Computed values

Formula	Symmetry	Case	Functional	Remark	Result
CsTeSe3(001) surface	P21/c	film thickness 19.6 Å	HISS	-	electron affinity χ 2.83 eV
SbP (antimony phosphide)	P-1	2D form, N = 4 layers	rVV10	-	density of states N(E) averaged over approximately E_F ± 0.2 eV 0.159 states/eV per atom
Ag2Au	I4/mmm	neutral Vac_Ag, supercell size: 27 atoms, chemical potential limit: Au-rich	HSE06	doubtful: it includes the strain energy of another functional's geometry	formation enthalpy 0.60 eV
Ga7P3As4	R3m	Se substituting for As (site 3 of 4), 6.25% Se	r2SCAN	-	a 3.955 Å; c lattice constant 67.61 Å; average of the 4 shortest interatomic distances from the doping site 2.550 Å; per-atom volume change ΔV/V_0 0.717 %
PdPt6Mg	Fm-3m	neutral Vac_Pd, cell size N_atoms = 32	HSE06	-	density of states N(E) averaged over approximately E_F ± 0.4 eV 0.708 states/eV per atom
Al5Ni2Pt2Rh	-	slab model of the (110) surface, slab thickness of about 8 Å, indexed in the ordered cell, Pt atoms nearest the surface replaced with Ir	HSE06	-	density of states N(E) averaged over approximately E_F ± 0.2 eV 0.310 states/eV per atom
FeRbO6I(11-20) surface	P312	film thickness 10.1 Å	HSE06	-	IP 7.95 eV
CdZn4Te5	Cm	(010) surface, 8.7 Å film	bond-order (force field)	-	surface energy 0.70 J/m^2
Sn3CdSe4(10-10) surface	R-3m	film thickness 6.0 Å	r2SCAN+SOC	doubtful: it includes the strain energy of another functional's geometry	surface energy 0.28 J/m^2
ZnAg4La	F-43m	Ni_Ag, 1-in-16 replacement	BEEF-vdW	-	density of states N(E) averaged over approximately E_F ± 0.4 eV 0.507 states/eV per atom
In6Rh5	Immm	-	r2SCAN+SOC	-	density of states N(E) averaged over approximately E_F ± 0.4 eV 0.398 states/eV per atom
W2NbZrN4(11-20) surface	P-6m2	film thickness 5.9 Å	PBEsol	-	E_vac − E_F 3.97 eV
CoAuK2O4(010) surface	Amm2	film thickness 4.4 Å	r2SCAN	-	electron affinity χ 1.81 eV
CuPt5PdCo4Fe	Pm	-	PBEsol	-	density of states N(E) averaged over approximately E_F ± 0.4 eV 1.053 states/eV per atom; spin polarisation in the vicinity of the Fermi level -52.59 %; largest local magnetic moment (spin contribution) 2.952 μ_B; excess enthalpy over a mechanical mixture of Pmm2 FeCo4Pt6Cu and Pmm2 FeCo4Pd6Cu -4.925 meV/atom
BaFeRhP2	I-4m2	(100) surface, 7.7 Å film	r2SCAN	-	average distance from each atom to its closest neighbor 2.453 Å; z_max − z_min of the slab's atomic positions 6.640 Å; separation of the closest pair of atoms 2.200 Å
Zn6Y2Ge3(10-10) surface	P-62m	film thickness 6.5 Å	r2SCAN+rVV10	doubtful: it includes the strain energy of another functional's geometry	surface energy 1.28 J/m^2
RbCa2Cl5	Immm	(100) surface, 8.4 Å film	HSE12	-	calculated E_gap 6.18 eV
MnScLi2Se4	P2/m	As_Se (next to 3 Li, 2 Mn and 1 Sc), 1-in-16 replacement	PBEsol	-	density of states N(E) averaged over approximately E_F ± 0.4 eV 0.226 states/eV per atom; spin polarisation in the vicinity of the Fermi level 68.15 %; net spin magnetisation per cell 15 μ_B; largest local magnetic moment (spin contribution) 3.841 μ_B
MnLi2TeO6	C2	-	r2SCAN	-	calculated E_gap 2.16 eV
Al2CuAg2	R3m	neutral Vac_Ag (next to 9 Ag and 3 Cu), 35-atom supercell, elemental reference states	PBEsol	-	formation enthalpy 1.14 eV
ordered Cd0.25Zn0.75Te	P-4m2	neutral Zn_Cd, cell size N_atoms = 32	HSE06	-	calculated largest gap near E_F 1.947 eV; calculated energy gap between occupied and unoccupied states 1.947 eV
Ni5Rh4	I4/mmm	-	HSE06	doubtful: the run may have ended in a false, metastable or unconverged electronic or spin state	net magnetization 1.00 μ_B/atom
KLiTiCrSe4	P2/m	-	SevenNet-0 (machine-learned potential)	-	cell volume per atom 21.6 Å^3/atom
Al3PAs2	C2/m	-	LDA	-	cell volume per atom 17.0 Å^3/atom